Calculated properties

- orthorhombic PbCd2HgSe4 [Ama2]: WC (remark: doubtful: it includes the strain energy of another functional's geometry) energy per atom referenced to the I-42m atomic arrangement 0.627 meV atom⁻¹
- orthorhombic MgCu2GeTe4 [Amm2]: PET-OMat-S (machine-learned potential) energy per atom referenced to the I-42m atomic arrangement 39.11 meV atom⁻¹
- monoclinic MgAg2GeTe4 [C2]: HSE energy per atom referenced to the I-42m atomic arrangement -12.49 meV atom⁻¹
- orthorhombic MgGa2SnN4 [Pmm2]: RPA@r2SCAN energy per atom referenced to the I-42m atomic arrangement 44.12 meV atom⁻¹
- orthorhombic AgCd2AlS4 [Ama2]: HSE energy per atom referenced to the I-42m atomic arrangement 67.09 meV atom⁻¹
- orthorhombic Ag3BiO4 [Aem2]: mBEEF (remark: doubtful: it includes the strain energy of another functional's geometry) energy per atom referenced to the I-42m atomic arrangement -43.68 meV atom⁻¹
- triclinic CdHg2ZnS4 [P1]: optB88-vdW (remark: doubtful: it includes the strain energy of another functional's geometry) energy per atom referenced to the I-42m atomic arrangement 5.822 meV atom⁻¹
- Ag3AlS4 [Pmm2]: HSE (remark: doubtful: it includes the strain energy of another functional's geometry) energy per atom referenced to the I-42m atomic arrangement 10.22 meV atom⁻¹
- orthorhombic Cu2InAlSe4 [Aem2]: r²SCAN energy per atom referenced to the I-42m atomic arrangement 34.19 meV atom⁻¹
- orthorhombic Li3AgI4 [Pmm2]: PBEsol+D3(BJ) (remark: doubtful: it includes the strain energy of another functional's geometry) energy per atom referenced to the I-42m atomic arrangement 0.128 meV atom⁻¹
- monoclinic BeZnPb2As4 [C2]: HSE (remark: doubtful: it includes the strain energy of another functional's geometry) energy per atom referenced to the I-42m atomic arrangement -1.733 meV atom⁻¹
- orthorhombic Cu2HgSnS4 [Aem2]: PET-OMat-S (machine-learned potential) energy per atom referenced to the I-42m atomic arrangement 58.17 meV atom⁻¹
- tetragonal Rb2CdPbTe4 [P4/nbm]: HSE (remark: doubtful: it includes the strain energy of another functional's geometry) energy per atom referenced to the I-42m atomic arrangement 3.988 meV atom⁻¹
- orthorhombic AgCd2GaO4 [Ama2]: BLYP (remark: doubtful: it includes the strain energy of another functional's geometry) energy per atom referenced to the I-42m atomic arrangement 39.07 meV atom⁻¹
- tetragonal FrRb2TaTe4 [I-42m], I222 ordered phase: GGA-PBEsol energy per atom referenced to the I-42m atomic arrangement 0.001 meV atom⁻¹
- orthorhombic Mg2SnSiN4 [Ama2]: PBEsol+D3(BJ) (remark: doubtful: it includes the strain energy of another functional's geometry) energy per atom referenced to the I-42m atomic arrangement 38.99 meV atom⁻¹
- orthorhombic MgGa2Te4 [Aem2]: HSE (remark: doubtful: it includes the strain energy of another functional's geometry) energy per atom referenced to the I-42m atomic arrangement -12.53 meV atom⁻¹
- orthorhombic Mg2AuInS4 [Pmm2]: PET-OMAD-S (machine-learned potential) energy per atom referenced to the I-42m atomic arrangement 39.00 meV atom⁻¹
- monoclinic ordered Mg0.25Cd0.75Te [Pc]: GGA-PBEsol energy per atom referenced to the I-42m atomic arrangement -0.309 meV atom⁻¹
- monoclinic Ag2Li2TiS4 [C2]: MS-B86bl (remark: doubtful: it includes the strain energy of another functional's geometry) energy per atom referenced to the I-42m atomic arrangement -29.65 meV atom⁻¹
- Ag2CdSnSe4 [Aem2]: SCAN+rVV10 (remark: doubtful: it includes the strain energy of another functional's geometry) energy per atom referenced to the I-42m atomic arrangement 68.94 meV atom⁻¹
- orthorhombic Cu2HgGeS4 [Ama2]: WC (remark: doubtful: it includes the strain energy of another functional's geometry) energy per atom referenced to the I-42m atomic arrangement 77.49 meV atom⁻¹
- monoclinic MgIn2SnAs4 [C2]: HSE energy per atom referenced to the I-42m atomic arrangement 4.597 meV atom⁻¹
- monoclinic ordered Cd0.25Hg0.75S [Pc]: revPBE0 (remark: doubtful: it includes the strain energy of another functional's geometry) energy per atom referenced to the I-42m atomic arrangement -0.098 meV atom⁻¹
- orthorhombic Cu2ZnSiTe4 [Aem2]: DFT-LDA (remark: doubtful: it includes the strain energy of another functional's geometry) energy per atom referenced to the I-42m atomic arrangement 3.068 meV atom⁻¹
- orthorhombic ordered HgSe0.5Te0.5 [I212121]: r²SCAN energy per atom referenced to the I-42m atomic arrangement -0.579 meV atom⁻¹
- triclinic BeCu2ZrS4 [P1]: mBEEF (remark: doubtful: it includes the strain energy of another functional's geometry) energy per atom referenced to the I-42m atomic arrangement -4.167 meV atom⁻¹
- orthorhombic AgNaIn2Te4 [Pmm2]: PET-OMAD-S (machine-learned potential) energy per atom referenced to the I-42m atomic arrangement -5.114 meV atom⁻¹
- Ag2HgSnTe4 [Amm2]: PBEsol+D3(BJ) (remark: doubtful: it includes the strain energy of another functional's geometry) energy per atom referenced to the I-42m atomic arrangement 34.36 meV atom⁻¹
- monoclinic Cu2CdSiTe4 [C2]: B3PW91 (remark: doubtful: it includes the strain energy of another functional's geometry) energy per atom referenced to the I-42m atomic arrangement 16.76 meV atom⁻¹
- orthorhombic MgBeZn2Se4 [Aem2]: HSE energy per atom referenced to the I-42m atomic arrangement 7.420 meV atom⁻¹
- NaZn2AlSe4 [Aem2]: N12 energy per atom referenced to the I-42m atomic arrangement 20.42 meV atom⁻¹